Simulation summary

ordered EuMg₀.₅Zn₀.₅Al₃ (C222, No. 21), +3% biaxial strain in the (100) plane by r2SCAN meta-GGA -> total magnetic moment per atom 1.42 μB per atom
Cu₃InO₆ (Cmmm, No. 65) by PBEsol+D3(BJ) (remark: doubtful: the smearing may have much effect on the result) -> total magnetic moment per atom 0.00 μB per atom